tetragonal KAuC2 (space group No. 123), neutral vacancy on the Au sublattice, 32-atom host supercell / GGA-PBEsol (remark: doubtful: the moment doesn't fit the electron count, so bands are partly filled on this k-mesh) / net spin magnetization integrated over the cell: 0.670 Bohr magnetons / highest spin moment of any atom: 0.107 Bohr magnetons
rhombohedral MgMn2SnO6 (space group No. 146), H substitutional on O (site 1 of 2), on 1 of 24 sublattice sites / GGA-PBEsol / net spin magnetization integrated over the cell: 33 Bohr magnetons / highest spin moment of any atom: 3.797 Bohr magnetons
orthorhombic BaHOBr (space group No. 62), Te substitutional on Br, on 1 of 8 sublattice sites / r2SCAN+D4 / net spin magnetization integrated over the cell: 1 Bohr magnetons / highest spin moment of any atom: 0.565 Bohr magnetons
Zn4In4PO9 (space group R3m), middle pair / r2SCAN+D3(BJ)-ATM / net spin magnetization integrated over the cell: 2 Bohr magnetons / highest spin moment of any atom: 0.386 Bohr magnetons
tetragonal copper(I) tetrabromoaluminate (CuAlBr4) (space group No. 112), Sn substitutional on Al, on 1 of 4 sublattice sites / GGA-PBEsol (remark: doubtful) / net spin magnetization integrated over the cell: 0.323 Bohr magnetons / highest spin moment of any atom: 0.056 Bohr magnetons
trigonal TaMoS2Te2 (space group No. 156), As substitutional on S (site 2 of 4), on 1 of 12 sublattice sites / HSE / net spin magnetization integrated over the cell: 4.904 Bohr magnetons / highest spin moment of any atom: 0.446 Bohr magnetons
rhombohedral vanadium sesquioxide, Mo substitutional on vanadium, on 1 of 16 sublattice sites / HSE (remark: doubtful) / net spin magnetization integrated over the cell: 27 Bohr magnetons / highest spin moment of any atom: 2.132 Bohr magnetons
chalcopyrite copper indium sulfide, Ti substitutional on Cu, 25% Ti-doped / AM05 (remark: doubtful: the moment doesn't fit the electron count, so bands are partly filled on this k-mesh) / net spin magnetization integrated over the cell: 2.221 Bohr magnetons / highest spin moment of any atom: 1.350 Bohr magnetons
tetragonal ordered In0.8Ga0.2N (space group No. 82), Si substitutional on N (next to 4 In), on 1 of 15 sublattice sites / GGA-PBEsol / net spin magnetization integrated over the cell: 1.073 Bohr magnetons / highest spin moment of any atom: 0.225 Bohr magnetons
triclinic Cs2Al2P2O9 (space group No. 2), neutral vacancy on the P sublattice, 45-atom host supercell / PBEsol+SOC / net spin magnetization integrated over the cell: 1.001 Bohr magnetons / highest spin moment of any atom: 0.458 Bohr magnetons / maximum absolute local orbital moment: 0.005 Bohr magnetons
rhombohedral LiLa2FeO6 (space group No. 148), Cd substitutional on Li, on 1 of 4 sublattice sites / GGA-PBEsol (remark: not the ground state) / net spin magnetization integrated over the cell: 11 Bohr magnetons / highest spin moment of any atom: 2.118 Bohr magnetons
trigonal La3Y2LuO9 (space group No. 156), neutral vacancy on the Y sublattice (site 2 of 2), 45-atom host supercell / r²SCAN / net spin magnetization integrated over the cell: 3 Bohr magnetons / highest spin moment of any atom: 0.280 Bohr magnetons
magnesium aluminate spinel, Mo substitutional on Al, on 1 of 16 sublattice sites / BLYP / net spin magnetization integrated over the cell: 3 Bohr magnetons
trigonal Ti4Cr2C3N3 (space group No. 156), Cl substitutional on C (site 3 of 3), on 1 of 12 sublattice sites / HISS (remark: doubtful: the cells may be in different spin or electronic states, so their differences needn't come from the stated change) / net spin magnetization integrated over the cell: 18.58 Bohr magnetons
sodalite-type tetracalcium trialuminate, Y substitutional on Ca, on 1 of 8 sublattice sites / r2SCAN+D3(BJ)-ATM (remark: doubtful) / net spin magnetization integrated over the cell: 0.384 Bohr magnetons / highest spin moment of any atom: 0.004 Bohr magnetons
rhombohedral Cr2Ti3CN4 (space group No. 160), Sn substitutional on Ti (site 3 of 3), on 1 of 12 sublattice sites / HISS / net spin magnetization integrated over the cell: 20.9 Bohr magnetons / highest spin moment of any atom: 2.608 Bohr magnetons